Simulation summary

Cu₃Co₄Si [No. 139] by r²SCAN-L (remark: doubtful: it relaxed to a cell whose proportions differ from the given one's by over 8%) -> magnetic moment per atom 0.53 μB per atom
VAu₆Ni [No. 123] by AM05 -> magnetic moment per atom 0.00 μB per atom
VMo5ZrN7 [R3m] by r²SCAN (remark: doubtful) -> magnetic moment per atom 0.06 μB per atom
Ni3In [P63/mmc] by HSE12s -> magnetic moment per atom 0.62 μB per atom
Cu₂CrI₆ [No. 146] by optPBE-vdW -> magnetic moment per atom 0.30 μB per atom
MnNbO₃ [No. 148] by LDA -> magnetic moment per atom 0.81 μB per atom
Rb₂NaCrI₆ [No. 164] by r²SCAN0 -> magnetic moment per atom 0.30 μB per atom
Pd₃Ni₂ [No. 15], spins ferromagnetic by HSE -> magnetic moment per atom 0.58 μB per atom
CrPd₆Zn [No. 123], spins up-up-down by r²SCAN -> magnetic moment per atom 0.09 μB per atom
ZrFe₂B₄ [No. 71], on the lattice of TaFe2B4 by BEEF-vdW -> magnetic moment per atom 0.33 μB per atom
Gd₃Ni₂Au [No. 62] by PBE+U -> magnetic moment per atom 3.68 μB per atom
V₂MoS₂Se₄ [No. 156] by rVV10 -> magnetic moment per atom 0.21 μB per atom
Co₃Ga [No. 225] by vdW-DF-cx -> magnetic moment per atom 0.99 μB per atom
corundum-type vanadium sesquioxide, -0.5% biaxial strain in the (11-20) plane by MS-B86bl -> magnetic moment per atom 0.80 μB per atom
FeCo₄Ni₂Pd [No. 6] by AM05 -> magnetic moment per atom 1.38 μB per atom
NpPt [No. 63], +2% biaxial strain in the (001) plane by optB88-vdW+SOC -> magnetic moment per atom 1.71 μB per atom
FePt₃Ni₂ [No. 2], C2/m order by r²SCAN-L -> magnetic moment per atom 0.92 μB per atom
IrNi₄ [No. 139] by GGA-PBEsol -> magnetic moment per atom 0.35 μB per atom
FeCo₂Ge₄ [No. 12], +1.6% biaxial strain in the (001) plane by GGA-PBEsol -> magnetic moment per atom 0.11 μB per atom
Sr2OsZnO6 [C2/m] by SOGGA -> magnetic moment per atom 0.20 μB per atom
BaCa₅Ir₂O₁₂ [No. 1] by r²SCAN -> magnetic moment per atom 0.30 μB per atom
NbAl₂Co [No. 139], spins alternating (110) planes by r²SCAN -> magnetic moment per atom 0.00 μB per atom
Fe₂CoB₂ [No. 127] by HISS -> magnetic moment per atom 1.33 μB per atom
CuFe₂Se₄ [No. 12] by PBEsol+SOC -> magnetic moment per atom 0.22 μB per atom